At the r2SCAN meta-GGA level, SrRu3B2 (space group P6/mmm, #191) shows a maximum magnetic moment on an individual atom of 0.46 Bohr magnetons, a net magnetization of 0.23 T, a Fermi-level spin polarization magnitude of 48 % and an energy advantage of parallel spin alignment over the best alternative arrangement of 1 meV per magnetic atom.
At the r2SCAN meta-GGA level, RbMnSb2 (space group P4/nmm, #129) shows a maximum magnetic moment on an individual atom of 4.08 Bohr magnetons, a net magnetization of 0.00 T, a Fermi-level spin polarization magnitude of 0.0 % and an energy advantage of parallel spin alignment over the best alternative arrangement of -138.6 meV per magnetic atom.
According to r2SCAN+rVV10, CuMoCl4 (space group P-1) has a maximum magnetic moment on an individual atom of 1.67 Bohr magnetons, a net magnetization of 0.00 T and an energy advantage of parallel spin alignment over the best alternative arrangement of -211 meV per magnetic atom.
According to r2SCAN+U, NiFe2F6 (space group P42/mnm, #136) has a maximum magnetic moment on an individual atom of 3.46 Bohr magnetons, a net magnetization of 0.00 T and an energy advantage of parallel spin alignment over the best alternative arrangement of -19 meV per magnetic atom.
At the r2SCAN meta-GGA level, NASICON-type Na3Fe2(PO4)3 (space group C2/c, #15) shows a maximum magnetic moment on an individual atom of 3.91 Bohr magnetons, a net magnetization of 0.00 T and an energy advantage of parallel spin alignment over the best alternative arrangement of -28 meV per magnetic atom.
At the r2SCAN meta-GGA level, GdMnFe (space group Imma, #74) shows a maximum magnetic moment on an individual atom of 7.67 Bohr magnetons, a net magnetization of 0.45 T, a Fermi-level spin polarization magnitude of 76 % and an energy advantage of parallel spin alignment over the best alternative arrangement of -206 meV per magnetic atom.
At the r2SCAN meta-GGA level, AgNi(SeO4)2 (space group P-1, #2) shows a maximum magnetic moment on an individual atom of 1.60 Bohr magnetons, a net magnetization of 0.07 T and an energy advantage of parallel spin alignment over the best alternative arrangement of 14 meV per magnetic atom.
According to r2SCAN+U+rVV10, Li5Lu3V2O10 (space group P-1, #2) has a maximum magnetic moment on an individual atom of 1.49 Bohr magnetons, a net magnetization of 0.00 T and an energy advantage of parallel spin alignment over the best alternative arrangement of -28 meV per magnetic atom.
According to r2SCAN meta-GGA, Tl3U4O12 (space group Im-3m, #229) has a maximum magnetic moment on an individual atom of 0.71 Bohr magnetons, a net magnetization of 0.00 T, a Fermi-level spin polarization magnitude of 0.0 % and an energy advantage of parallel spin alignment over the best alternative arrangement of -8 meV per magnetic atom.
At the r2SCAN meta-GGA level, EuNiCu (space group Imma, #74) shows a maximum magnetic moment on an individual atom of 6.81 Bohr magnetons, a net magnetization of 1.66 T, a Fermi-level spin polarization magnitude of 37 % and an energy advantage of parallel spin alignment over the best alternative arrangement of 23 meV per magnetic atom.
At the r2SCAN+rVV10 level, TiFeRu4Ge2 (space group I41/amd) shows a maximum magnetic moment on an individual atom of 3.26 Bohr magnetons, a net magnetization of 0.45 T, a Fermi-level spin polarization magnitude of 74 % and an energy advantage of parallel spin alignment over the best alternative arrangement of 75 meV per magnetic atom.
According to r2SCAN+U, Mn2FeTaO6 (space group R3, #146) has a maximum magnetic moment on an individual atom of 4.18 Bohr magnetons, a net magnetization of 0.00 T and an energy advantage of parallel spin alignment over the best alternative arrangement of -64 meV per magnetic atom.
According to r2SCAN meta-GGA, CaCoH3 (space group Pm-3m) has a maximum magnetic moment on an individual atom of 1.41 Bohr magnetons, a net magnetization of 0.00 T and an energy advantage of parallel spin alignment over the best alternative arrangement of -328.9 meV per magnetic atom.
According to r2SCAN+U, BaYFe4O7 (space group C2, #5) has a maximum magnetic moment on an individual atom of 3.54 Bohr magnetons, a net magnetization of 0.00 T and an energy advantage of parallel spin alignment over the best alternative arrangement of -47 meV per magnetic atom.
According to r2SCAN+U+rVV10, CsTi2ICl4 (space group Cmmm) has a maximum magnetic moment on an individual atom of 1.49 Bohr magnetons, a net magnetization of 0.00 T and an energy advantage of parallel spin alignment over the best alternative arrangement of -85.4 meV per magnetic atom.
According to r2SCAN meta-GGA, Co (space group P63/mmc, #194) has a maximum magnetic moment on an individual atom of 1.94 Bohr magnetons, a net magnetization of 1.96 T, a Fermi-level spin polarization magnitude of 63 % and an energy advantage of parallel spin alignment over the best alternative arrangement of 63 meV per magnetic atom. When Co (hcp, P63/mmc) is measured, the saturation magnetisation is 1.81 T. When Co (phase not stated) is measured, the ordered moment is 1.71 μB (for Co, spin moment, 3d plus 4s, neutron diffraction).